DFT results

HSEsol+SOC predicts that Sr$_2$BeP$_2$(100) surface (space group Cmc2$_1$, No. 36) (d$_{slab}$ = 7.9 Å) (remark: doubtful: it includes the strain energy of another functional's geometry) has a surface energy per unit area of 0.99 J m⁻². HSE06 gives V$_5$Pd$_7$(100) surface (space group C2/m, No. 12) (d$_{slab}$ = 4.1 Å) (remark: doubtful: it includes the strain energy of another functional's geometry) a surface energy per unit area of 1.17 J m⁻². optPBE-vdW gives Sc$_2$NS(11$\bar{2}$0) surface (space group P6$_3$/mmc, No. 194) (d$_{slab}$ = 8.3 Å) (remark: doubtful: it includes the strain energy of another functional's geometry) a surface energy per unit area of 1.69 J m⁻². HISS gives scandium niobate(010) surface (space group C2/c, No. 15) (d$_{slab}$ = 15.7 Å) (remark: doubtful: it includes the strain energy of another functional's geometry) a surface energy per unit area of 1.23 J m⁻². r2SCAN predicts that the (100) surface of CsLiCdTe2 (space group I-4m2) (9.2 Å film) has a surface energy per unit area of 0.35 J m⁻². r2SCAN predicts that MoPt$_3$Pd$_3$(0001) surface (space group P6$_3$/m, No. 176) (d$_{slab}$ = 11.2 Å) has a surface energy per unit area of 1.82 J m⁻². PET-MAD-S 1.6 (machine-learned potential) predicts that the (11-20) surface of Ba2AuCuAs2 (space group P-6m2) (4.4 Å film) has a surface energy per unit area of 0.65 J m⁻². r2SCAN predicts that BaPd$_2$Ga(010) surface (space group Pmmn, No. 59) (d$_{slab}$ = 13.9 Å) has a surface energy per unit area of 1.01 J m⁻².